[binary-encounter-Bethe (BEB) theory on G0W0 levels//ωB97X-D3(BJ)] gaseous Se(OEt)2, name: diethoxoselenium (remark: not checked against measurements): 10 eV total electron ionisation (EI) cross-section = 0.299 Å², 12 eV total electron ionisation (EI) cross-section = 0.914 Å², 15 eV total electron ionisation (EI) cross-section = 2.70 Å², 20 eV total electron ionisation (EI) cross-section = 6.81 Å², 30 eV total electron ionisation (EI) cross-section = 13.0 Å², 50 eV total electron ionisation (EI) cross-section = 18.2 Å²
[r2SCAN + one-dimensional multiphonon theory with HSE06 coupling] rutile titania (space group P42/mnm, no. 136), point defect Cu_Ti, N↑ − N↓ equivalent to 1 μB at q = -2 and 0 μB at q = -3 (remark: depends on the cell's size; the host also self-traps holes; from an extrapolated curve; other routes probably dominate; such values missed their lab check badly, and real capture can be far faster): direct multiphonon hole capture cross-section at 300 K, charge state -3 = 1.9e-24 cm²
[HISS] wurtzite gallium(III) nitride, Sn_Ga–Fe_Ga complex, spin magnetic moments of 5 and 4 μB in charge states +1 and 0, respectively, metastable in charge state 0 (remark: such values missed their lab check): PL FWHM (0 K, electron capture, initial charge +1) = 0.49 eV, full width at half maximum of the emission band at 0 K for hole capture at charge 0 = 0.50 eV
[HSE06 on r2SCAN geometries] amorphous In-Ga oxide (In:Ga = 1:1), Ga atom (neighbours O at 1.84, 1.87 and 1.87 Å; H at 1.67 Å; nearest metal Ga at 2.98 Å; 1.67 Å from the defect) at an O vacancy holding one H (charge +1; as H on metal; the missing O was bonded to 3 Ga; nearest metals Ga at 1.7 Å, Ga at 2.0 Å, Ga at 2.3 Å, Ga at 3.3 Å and In at 3.5 Å) (remark: such values missed their lab check; a learned potential made the glass): ⁷¹Ga quadrupolar coupling constant C_Q = -12.2 MHz, quadrupolar asymmetry parameter ηQ = 0.52
[CCSD(T)//ωB97X-D3(BJ)] e + NbF4(NCO) → F + NbF3(NCO)+ + 2e (dissociative ionization, gas phase) (remark: not checked against measurements): thermodynamic energy threshold E_thr at 0 K = 12.91 eV
[r2SCAN with semicore states] a-In–Ga–Zn–O with cation ratio In:Ga:Zn = 1:2:1, Zn atom (bonded to 4 O at 1.96 to 2.13 Å), undefected host, quenched structure no. 8 (remark: such values missed their lab check; a learned potential made the glass): C_Q(⁶⁷Zn) = 42.5 MHz
[LAK ΔSCF on r2SCAN geometries] m-HfO2(010) with TiN(001) top and bottom electrodes, O atom (bonded to 3 Hf at 1.97 to 2.78 Å; 3.0 Å from the defect's centre; 4.5 Å into the monoclinic HfO2(010) from the electrode's outer plane) at interstitial O (4.1 Å into the monoclinic HfO2(010) from the electrode's outer plane) in a stack (remark: atoms' shifts narrowly missed their lab check; one small model of the interface; the stack has a lower, rebuilt form; includes a wider rearrangement of the stack; atoms move off their sites; the oxide's binding energies are probably too high): O 1s core-electron binding energy (CEBE) from the Fermi level, with one-line calibration to experiment = 530.74 eV
[r2SCAN on r2SCAN+rVV10 geometries] bare Co(0001), surface Co atom (bonded to 9 Co, and to Co of the adsorbate; level with the adsorbate-free surface's top heavy atom; one of 3 alike) beside the adsorbed product of the step Co(C5H5)(CO)* → Co(C5H5)* + CO* (earlier: CoCp(CO)2 dissociates at its bond to CO), coverage 1.19 per nm² (remark: the product may have lower forms): Co Bader charge (ground state) = -0.04 e, Bader charge on core-ionised Co, counting the hole's positive charge = -0.15 e, ground-state spin moment localized on Co = 1.87 Bohr magnetons, local spin moment of Co in the presence of the core hole = 0.53 Bohr magnetons